DFT results

Task: estimate the r²SCAN result for SrBiS<sub>2</sub>Cl (space group C2/m).
Answer: mean distance from the Sr site to its 6 nearest neighbours 2.946 Å

Task: estimate the r²SCAN result for Sr<sub>2</sub>V<sub>2</sub>O<sub>7</sub> (space group C2/m).
Answer: mean distance from the Sr site to its 6 nearest neighbours 2.510 Å